Computed values

formula & space group & system & method & remark & result \\
\hline
Ir & Fm$\bar{3}$m, cubic & kink in a ledge lying along [011] on the (100) surface plane, non-reconstructed (29 $\bar{5}$ 3) vicinal model, 10.8 Å between kinks, 9.8 Å terraces & RPBE on rescaled PBEsol geometries & the same calculation in r2SCAN+rVV10 missed its lab check & formation energy per kink 239 meV; average thermal kink spacing estimated at 25 °C for non-interacting kinks 1500 nm; average thermal kink spacing estimated at 200 °C for non-interacting kinks 48 nm; average thermal kink spacing estimated at 400 °C for non-interacting kinks 8.7 nm \\
Rh & Fm-3m & kink in the step along [011] on the (100) surface, unreconstructed, from the vicinal (11 -2 1) surface with kinks 8.0 Å apart and terraces 9.8 Å wide & RPBE on rescaled PBEsol geometries & the same calculation in r2SCAN+rVV10 missed its lab check; not converged with the slab's thickness or the k-mesh & formation energy per kink 172 meV; average thermal kink spacing estimated at 25 °C for non-interacting kinks 110 nm; average thermal kink spacing estimated at 200 °C for non-interacting kinks 9.4 nm; average thermal kink spacing estimated at 400 °C for non-interacting kinks 2.9 nm \\
Co & Fm$\bar{3}$m, cubic & kink in a densely packed, square-faceted step of type A on the (111) facet, non-reconstructed (9 7 13) vicinal model, 6.1 Å between kinks, 8.2 Å terraces & LDA on rescaled PBEsol geometries & the same calculation in r2SCAN+rVV10 missed its lab check & formation energy per kink 184 meV; average thermal kink spacing estimated at 25 °C for non-interacting kinks 160 nm; average thermal kink spacing estimated at 200 °C for non-interacting kinks 11 nm; average thermal kink spacing estimated at 400 °C for non-interacting kinks 3.2 nm \\
Ta & Im$\bar{3}$m, cubic & kink in a ledge lying along [1$\bar{1}$1] on the (110) surface plane, non-reconstructed (15 10 $\bar{3}$) vicinal model, 10.4 Å between kinks, 9.1 Å terraces & DFT (PBEsol) & not checked against measurements; not converged with the slab's thickness or the k-mesh; depends on the convention for the step's length, here its perpendicular projection & energy to form one of the step's two kinds of kink 105 meV \\